DFT results

Q: What does r²SCAN give for a neutral Ge vacancy in Ni3Ge2 (Pmma) (site 2e at 0.25 0 0.68, Ge-rich) (remark: ends as Ni on Ge's site beside a vacancy of Ni)?
A: The formation energy is 1.8 eV.

Task: estimate the r²SCAN result for a neutral Rh vacancy in ScRhIrSi2 (I-4m2) (Rh-rich).
Answer: formation energy 2.4 eV

Task: estimate the r2SCAN+U result for a neutral vacant O site in Fe2 O5 Te1 (No. 14) (Wyckoff 4e, x = 0.23, y = 0.11, z = 0.69, oxygen-rich growth conditions).
Answer: formation energy 3.1 eV

Q: What does r²SCAN give for a neutral vacant U site in Cl3 O6 Pr3 U1 (No. 176) (uranium chemical potential at its upper limit)?
A: The formation energy is 17.3 eV.

Q: What does r²SCAN give for a neutral vacant As site in Ag3 As1 S4 (No. 31) (arsenic chemical potential at its upper limit) (remark: ends as S on As's site beside a vacancy of S)?
A: The formation energy is 2.2 eV.

Task: estimate the r²SCAN result for a neutral Ga vacancy in BaCaGa4O8 (Imm2) (Ga-rich).
Answer: formation energy 9.1 eV

Q: What does r2SCAN+rVV10 give for a neutral vacant Mg site in As4 Cd1 Ge2 Mg1 (No. 82) (magnesium chemical potential at its upper limit)?
A: The formation energy is 3.1 eV.

Q: What does r²SCAN give for a neutral Be vacancy in Be2Sn2As3P (C2) (Be-rich)?
A: The formation energy is 2.8 eV.